Simulation summary

crystal & system & functional & remark & transition level ε(0/-) measured from the VBM [eV] \\
\hline
O-Y glass (40 at.% Y, balance O) & point defect $\mathrm{F_{i}}$, ⟨…⟩ over sites & r2SCAN & the same calculation in HSE06 failed its lab check; a learned potential made the glass & 0.29 \\